compound; system; theory; remark; result
the aqueous oxidation of the Ge-Ge bond of GeH(SiH3)2-GeH3 (a cluster model of SiGe) by H2O2; 3 further explicit waters, etchant at 1 mol/L, one-step oxidation; ωB97M-V/SMD//B3LYP-D4; "this method missed its lab check; B3LYP-D4 and ωB97M-V disagree, so the saddle may be misplaced; probably too high, as this functional overestimates saddles with a long O-O bond; ωB97M-V's barriers for Ge and SiGe are far above those from measured etch rates"; "ΔG‡(25 °C, largest rise from reactants or any earlier minimum) 184.5 kJ mol⁻¹; log10 of the Eyring rate constant per bond (s⁻¹) at 25 °C and 1 M etchant -19.5; log_10 of the per-bond second-order Eyring rate constant (M⁻¹ s⁻¹) at 25 °C in the dilute limit -19.5"
the aqueous cleavage of the B-O bond of B(OH)2-OB(OH)2 (a cluster model of B2O3) by HF with H3O⁺; 3 further explicit waters, etchant at 1 mol/L, its parts already together, an alternative to the lowest path found, associative path; LC-ωPBE-D3(BJ)/SMD//B3LYP-D4; this method missed its lab check; ΔG‡(25 °C, largest rise from reactants or any earlier minimum) 55.1 kJ mol⁻¹
hydrolytic Si–Cl scission in SiCl₃-Cl by H₃O⁺ under acidic aqueous conditions; 3 additional explicit water molecules, 1 M etchant, associative pathway, not the lowest path found; r²SCAN-D4/SMD//B3LYP-D4; "this method missed its lab check; probably too high, as the hydronium must stay beside the bond"; ΔG‡(25 °C, largest rise from reactants or any earlier minimum) 87.3 kJ mol⁻¹
aqueous-phase reaction of OH⁻ with SiH₂(OH)-SiH₂F (Si cluster model) that breaks the Si-Si bond; 3 extra explicit H2O, [etchant] = 1 M, associative pathway; r²SCAN-D4/SMD//B3LYP-D4; this method missed its lab check; "ΔG‡(25 °C, largest rise from reactants or any earlier minimum) 45.6 kJ mol⁻¹; log10 of the Eyring rate constant per bond (s⁻¹) at 25 °C and 1 M etchant 4.8"
peracetic acid oxidation of the Si-H bond of Si(OH)₂F-H in water; extra explicit H2O: 3, etchant: 1 mol/L, reaction type: multistep oxidation; PBE0-D3(BJ)/SMD//B3LYP-D4; this method missed its lab check; "ΔG‡(25 °C, largest rise from reactants or any earlier minimum) 71.1 kJ mol⁻¹; log10 of the Eyring rate constant per bond (s⁻¹) at 25 °C and 1 M etchant 0.3"
Si–N bond scission in Si(NH₂)₃-NHBH₂, a molecular model of SiBN, via acidic hydrolysis with H₃O⁺ in water; 3 extra explicit H2O, [etchant] = 1 M, associative pathway; DLPNO-CCSD(T)/CBS//B3LYP-D4 plus ωB97M-V/SMD solvation; "this method missed its lab check; probably overstates the barrier, as another protonated group would leave first; ωB97M-V's Si-N barriers are far below those from measured etch rates"; "ΔG‡(25 °C, largest rise from reactants or any earlier minimum) 129.5 kJ mol⁻¹; log10 of the Eyring rate constant per bond (s⁻¹) at 25 °C and 1 M etchant -9.9"
aqueous Si-Si cleavage reaction between HF and the SiHF₂-SiH₃ cluster model of silicon; 3 extra explicit H2O, [etchant] = 1 M, associative pathway; DLPNO-CCSD(T)/CBS//B3LYP-D4 plus ωB97M-V/SMD solvation; this method missed its lab check; "ΔG‡(25 °C, largest rise from reactants or any earlier minimum) 86.0 kJ mol⁻¹; log10 of the Eyring rate constant per bond (s⁻¹) at 25 °C and 1 M etchant -2.3"
hydrolysis of Si(NH₂)₃–N(CH₃)SiH₃ (a cluster mimicking SiCN) at the Si–N bond promoted by H₃PO₄(aq); 3 extra explicit H2O, [etchant] = 1 M, associative pathway; ωB97M-V/C-PCM//B3LYP-D4; "this method missed its lab check; probably overstates the barrier, as another protonated group would leave first; rough, as its top isn't a saddle; B3LYP-D4 and ωB97M-V disagree, so the saddle may be misplaced; ωB97M-V's Si-N barriers are far below those from measured etch rates"; "ΔG‡(25 °C, largest rise from reactants or any earlier minimum) 86.0 kJ mol⁻¹; log10 of the Eyring rate constant per bond (s⁻¹) at 25 °C and 1 M etchant -2.3"
aqueous cleavage of the Si-O bond of Si(CH3)-O at a corner of the cage Si4O6, whose other corners bear H (a cluster model of a low-k organosilicate) by HF with H3O⁺; microsolvated by 3 additional waters, 1 M etchant with its components preassociated, direct no-adduct channel other than the lowest identified; LC-ωPBE-D3(BJ)/SMD//B3LYP-D4; this method missed its lab check; ΔG‡(25 °C, largest rise from reactants or any earlier minimum) 79.6 kJ mol⁻¹
the aqueous cleavage of the Si-N bond of Si(OH)3-NH2 (a cluster model of silicon nitride) by water (helped by acetic acid); 3 further explicit waters, etchant at 1 mol/L, associative path; r²SCAN-D4/SMD//B3LYP-D4; "this method missed its lab check; ωB97M-V's Si-N barriers are far below those from measured etch rates"; "ΔG‡(25 °C, largest rise from reactants or any earlier minimum) 14.7 kJ mol⁻¹; log10 of the Eyring rate constant per bond (s⁻¹) at 25 °C and 1 M etchant 10.2"
Al-N cleavage by aqueous acetic acid in an Al(OH)₂(H₂O)-NHAl(OH)₂(H₂O) cluster representing AlN; 3 additional explicit water molecules, 1 M etchant, pathway in which the metal first binds the incoming group; ωB97M-V/SMD//B3LYP-D4; "this method missed its lab check; the metal has fewer neighbors than in many solids, so may react far more easily than its film; the metal may hold too few waters; ωB97M-V's barriers on metals are below measured ones; forms with a further bridge, which can be much lower, were left out"; "ΔG‡(25 °C, largest rise from reactants or any earlier minimum) 51.1 kJ mol⁻¹; log10 of the Eyring rate constant per bond (s⁻¹) at 25 °C and 1 M etchant 3.8"
the aqueous cleavage of the Si-N bond of Si(NH2)F2-NHSiH3 (a cluster model of silicon nitride) by HF2⁻; 3 further explicit waters, etchant at 1 mol/L, associative path; DLPNO-CCSD(T)/CBS//B3LYP-D4 plus ωB97M-V/SMD solvation; "this method missed its lab check; ωB97M-V's Si-N barriers are far below those from measured etch rates"; "ΔG‡(25 °C, largest rise from reactants or any earlier minimum) 37.3 kJ mol⁻¹; log10 of the Eyring rate constant per bond (s⁻¹) at 25 °C and 1 M etchant 6.3"
Si(NH₂)₃-NH₂ + HF reaction in water (Si–N bond breaking, silicon nitride cluster model); 3 extra explicit H2O, [etchant] = 1 M, associative pathway; ωB97M-V/C-PCM//B3LYP-D4; "this method missed its lab check; ωB97M-V's Si-N barriers are far below those from measured etch rates"; "ΔG‡(25 °C, largest rise from reactants or any earlier minimum) 18.0 kJ mol⁻¹; log10 of the Eyring rate constant per bond (s⁻¹) at 25 °C and 1 M etchant 9.6"
the aqueous oxidation of the Si-H bond of Si(SiH3)3-H (a cluster model of silicon) by H2O2 with HF; 3 further explicit waters, etchant at 1 mol/L, its parts already together, one-step oxidation; r²SCAN-D4/SMD//B3LYP-D4; "this method missed its lab check; B3LYP-D4 and ωB97M-V disagree, so the saddle may be misplaced"; "ΔG‡(25 °C, largest rise from reactants or any earlier minimum) 91.9 kJ mol⁻¹; per-bond log10 TST rate (rate in s⁻¹) for 1 M preassociated etchant at T = 25 °C -3.3"
attack of aqueous HF, accompanied by HCl, that breaks the Si–Si bond of the Si cluster model Si(SiH₃)F₂-SiH₃; microsolvated by 3 additional waters, 1 M etchant with its components preassociated, direct no-adduct channel other than the lowest identified; r²SCAN-D4/SMD//B3LYP-D4; this method missed its lab check; ΔG‡(25 °C, largest rise from reactants or any earlier minimum) 105.6 kJ mol⁻¹
Si(OSiH₃)₂(CH₃)–OSiH₃ + H₃PO₄ (aqueous Si–O cleavage, low-k organosilicate cluster model); 3 extra explicit H2O, [etchant] = 1 M, direct, adduct-free alternative to the lowest pathway found; r²SCAN-D4/SMD//B3LYP-D4; this method missed its lab check; ΔG‡(25 °C, largest rise from reactants or any earlier minimum) 90.5 kJ mol⁻¹
Si–O bond hydrolysis of the low-k SiCOH model cluster Si(CH₃)(OH)₂-OSiH₃ in liquid water; associative mechanism, in pure water, 3 extra water molecules treated explicitly; PBE0-D3(BJ)/SMD//B3LYP-D4; this method missed its lab check; "ΔG‡(25 °C, largest rise from reactants or any earlier minimum) 102.9 kJ mol⁻¹; log10 of the Eyring rate constant per bond (s⁻¹) in pure water at 25 °C -5.2"
the aqueous cleavage of the Ge-O bond of GeCl2(OH)-OGeH3 (a cluster model of GeO2) by HF2⁻; 3 further explicit waters, etchant at 1 mol/L, an alternative to the lowest path found, associative path; ωB97M-V/SMD//B3LYP-D4; this method missed its lab check; ΔG‡(25 °C, largest rise from reactants or any earlier minimum) 32.9 kJ mol⁻¹
reaction of PO(OH)₂-OSi(OH)₃ (phosphosilicate glass model cluster) with OH⁻ in water to break the P–O bond; 3 further explicit waters, etchant at 1 mol/L, an alternative to the lowest path found, dissociative path; ωB97M-V/SMD//B3LYP-D4; "this method missed its lab check; rough, as a constrained structure stands in for a saddle"; ΔG‡(25 °C, largest rise from reactants or any earlier minimum) 137.9 kJ mol⁻¹
reaction of the F⁻ anion with Si(OH)₃–OSi(OH)₃ (model compound for SiO₂) that cleaves the Si–O linkage in water; 2 extra explicit H2O, [etchant] = 1 M, associative pathway; PBE0-D3(BJ)/SMD//B3LYP-D4; this method missed its lab check; "ΔG‡(25 °C, largest rise from reactants or any earlier minimum) 65.9 kJ mol⁻¹; log10 of the Eyring rate constant per bond (s⁻¹) at 25 °C and 1 M etchant 1.2"
aqueous-phase reaction of OH⁻ with SiH₂F-SiH₃ (Si cluster model) that breaks the Si-Si bond; 3 extra explicit H2O, [etchant] = 1 M, associative pathway; r²SCAN-D4/SMD//B3LYP-D4; "this method missed its lab check; rough, as its top isn't a saddle"; "ΔG‡(25 °C, largest rise from reactants or any earlier minimum) 35.1 kJ mol⁻¹; log10 of the Eyring rate constant per bond (s⁻¹) at 25 °C and 1 M etchant 6.6"
the aqueous cleavage of the Si-O bond of Si(OSiH3)2F-OSiH3 (a cluster model of SiO2) by H3PO4 with H3O⁺; 3 further explicit waters, etchant at 1 mol/L, its parts already together, associative path; ωB97M-V/C-PCM//B3LYP-D4; this method missed its lab check; "ΔG‡(25 °C, largest rise from reactants or any earlier minimum) 67.9 kJ mol⁻¹; per-bond log10 TST rate (rate in s⁻¹) for 1 M preassociated etchant at T = 25 °C 0.9"
aqueous-phase rupture of the Si–O linkage by H2O in zirconium silicate modeled as the cluster Si(OH)₃-OZr(OH)₃; associative mechanism, in pure water, 3 extra water molecules treated explicitly; ωB97M-V/SMD//B3LYP-D4; "this method missed its lab check; the metal has fewer neighbors than in many solids, so may react far more easily than its film; the metal may hold too few waters; forms with a further bridge, which can be much lower, were left out"; "ΔG‡(25 °C, largest rise from reactants or any earlier minimum) 77.7 kJ mol⁻¹; log10 of the Eyring rate constant per bond (s⁻¹) in pure water at 25 °C -0.8"
aqueous cleavage of the Zn-O bond of Zn(OH)(H2O)2-OZn(OH)(H2O)2 (a cluster model of an oxide of In, Ga, Zn or Sn, such as IGZO or ITO) by two HF; 3 extra explicit H2O, [preassociated etchant] = 1 M, via initial coordination of the entering group to the metal; LC-ωPBE-D3(BJ)/SMD//B3LYP-D4; "this method missed its lab check; the metal has fewer neighbors than in many solids, so may react far more easily than its film; the metal may hold too few waters; ωB97M-V's barriers on metals are below measured ones; forms with a further bridge, which can be much lower, were left out"; "activation free energy at 25 °C (largest rise from the reactants or any earlier minimum, on or off the pathway) 37.6 kJ mol⁻¹; per-bond log10 TST rate (rate in s⁻¹) for 1 M preassociated etchant at T = 25 °C 6.2"